First-principles data

## transition state of the gas-phase abstraction Ir(EtCp)(CO)2 + CH3 → Ir(cyclo[C(CH2CH2)CHCHCHCH])(CO)2 + CH4, on the doublet surface
ωB97X-D3(BJ) results
C···H separation in the bond undergoing cleavage: 1.33 angstrom
breaking-bond C-H MBO: 0.52
distance between the C and H atoms of the bond being made: 1.36 angstrom
forming-bond C-H Mayer BO: 0.54

## bimolecular oxidative-addition reaction between IrCl(CO)3(g) and CH4(g) producing IrH(CH3)Cl(CO)3(g)
ωB97X-D3(BJ) results
carbon–hydrogen distance across the broken bond in the product: 2.58 angstrom
Mayer bond order of the broken C-H bond in the product: 0.03
interatomic distance R(Ir-C) of the newly created bond in the product: 2.14 angstrom
Mayer's bond order for the new iridium-carbon bond in the reaction product: 0.81
interatomic distance R(Ir-H) of the newly created bond in the product: 1.59 angstrom
Mayer's bond order for the new iridium-hydrogen bond in the reaction product: 0.80

## the reactant complex of the gas-phase oxidative addition IrCl(CO)2 + CH4 → IrH(CH3)Cl(CO)2, singlet
ωB97X-D3(BJ) results
C–H separation for the bond that undergoes scission in the reaction: 1.12 angstrom
carbon-hydrogen bond order from Mayer analysis for the bond that the reaction breaks: 0.87
d(Ir–C) for the bond formed by the reaction: 2.43 angstrom
Mayer bond order of the Ir–C bond formed in the reaction: 0.23
d(Ir–H) for the bond formed by the reaction: 2.08 angstrom
Mayer bond order of the Ir–H bond formed in the reaction: 0.13

## gas-phase abstraction Ni(EtCp)2 + CH3 → Ni(cyclo[C(CH2CH2)CHCHCHCH])(EtCp) + CH4
ωB97X-D3(BJ) results
length of the reacting C–H bond in the first reactant: 1.10 angstrom
BO_Mayer(C–H) of the reacting bond in reactant 1: 0.97
Hirshfeld charge of Ni in the first reactant: 0.22 e
Hirshfeld charge q(C) at the first reactant's reaction site: -0.12 e

## the transition state of the gas-phase abstraction Cu(Me-amd) + H → Cu(CH3NC(CH2)NCH3) + H2, doublet path; Me-amd: N,N'-dimethylacetamidinate
ωB97X-D3(BJ) results
C···H separation in the bond undergoing cleavage: 1.34 angstrom
breaking-bond C-H MBO: 0.49
forming H–H bond length: 0.95 angstrom
Mayer bond order of the nascent H–H bond: 0.51

## gas-phase abstraction Mo(PhMe)2 + CH3 → Mo(cyclo[C(CH2)CHCHCHCHCH])(PhMe) + CH4
ωB97X-D3(BJ) results
length of the reacting C–H bond in the first reactant: 1.10 angstrom
BO_Mayer(C–H) of the reacting bond in reactant 1: 0.96
Hirshfeld charge of Mo in the first reactant: 0.24 e
Hirshfeld charge q(C) at the first reactant's reaction site: -0.11 e

## the reactant complex of the gas-phase abstraction Al(N(CH3)2)3 + H → Al(CH3NCH2)(N(CH3)2)2 + H2, doublet
ωB97X-D3(BJ) results
C–H separation for the bond that undergoes scission in the reaction: 1.10 angstrom
carbon-hydrogen bond order from Mayer analysis for the bond that the reaction breaks: 0.95
H–H distance (bond formed in the reaction): 2.65 angstrom
H–H Mayer bond order (bond formed in the reaction): 0.00